Calculated properties

monoclinic hafnium dioxide (space group P2₁/c), Ba(Hf)–Nb(Hf) center, charge 0, spin 1/2, about C1 symmetry, nucleus: Ba with 8 O at 2.41 to 3.27 Å, part of the defect, 4.42 Å from the atom with the most spin / HSE (remark: this charge is never the stable one; the isotropic part lacks core polarization) / isotropic ¹³⁷Ba hyperfine coupling a: 84.2 MHz / anisotropic ¹³⁷Ba hyperfine parameter b (A∥ = a + 2b): 27.4 MHz